Calculated properties

When an O atom (bonded to 1 In, 1 Ga and 2 Zn; 3.92 Å from the defect) at interstitial H (charge -1; as a hydroxyl; nearest metals Zn at 2.6 Å, In at 2.7 Å, In at 2.7 Å, Zn at 2.9 Å and In at 2.9 Å) in amorphous In-Ga-Zn-O (In:Ga:Zn = 2:1:2) is calculated with HSE06 on r²SCAN geometries (remark: such values missed their lab check; a learned potential made the glass; it may ionize in a larger cell; metals trap two of the electrons, and in HSE06 such forms are almost never as stable as charge +1), the quadrupole coupling C_Q of ¹⁷O is -2.27 MHz.